{"formula": "zinc-blende BeTe(110) on a tetragonal InGaP2(100) [zincblende (110)] substrate, fit 3", "xc": "r2SCAN+rVV10 with dielectric-dependent hybrid r2SCAN band edges", "remark": "this method missed its lab check", "valence-band offset (BeTe minus InGaP2) [eV]": -0.08, "conduction-band offset (BeTe minus InGaP2) [eV]": 0.74}
{"formula": "tetragonal CuGaSe2(110) on a tetragonal Ga2AsP(100) [zincblende (110)] substrate", "xc": "r2SCAN+rVV10", "remark": "not checked against measurements", "valence-band offset (CuGaSe2 minus Ga2AsP) [eV]": 0.20, "conduction-band offset (CuGaSe2 minus Ga2AsP) [eV]": -0.61}
{"formula": "cubic C(110) on a half-Heusler NbFeSb(110) substrate", "xc": "r2SCAN+rVV10 with HSE06 band edges", "valence-band offset (C minus NbFeSb) [eV]": 0.45, "conduction-band offset (C minus NbFeSb) [eV]": 4.50}
{"formula": "tetragonal Cu2CdGeSe4(001) on an orthorhombic SrSnO3(010) substrate", "xc": "r2SCAN+rVV10 with HSE06 band edges", "valence-band offset (Cu2CdGeSe4 minus SrSnO3) [eV]": 1.42, "conduction-band offset (Cu2CdGeSe4 minus SrSnO3) [eV]": -1.33}